First-principles data

r²SCAN shifted to the HSE06 gap gives orthorhombic K3TcO3 (#63) an onset of direct absorption at 1 per μm of 3.21 eV, a calculated onset above band gap of 0.07 eV, an onset of direct absorption at 10 per μm of 3.43 eV, a direct absorption at 589 nm of 0.00 per μm and an efficiency of an ideal solar cell 0.5 μm thick by direct absorption of 1.8 %.
r²SCAN+U shifted to the HSE06 gap predicts that TlSnVF6 (P1) has an onset of direct absorption at 1 per μm of 3.61 eV, a calculated onset above band gap of 0.14 eV, an onset of direct absorption at 10 per μm of 6.66 eV, a direct absorption at 589 nm of 0.00 per μm and an efficiency of an ideal solar cell 0.5 μm thick by direct absorption of 0.3 %.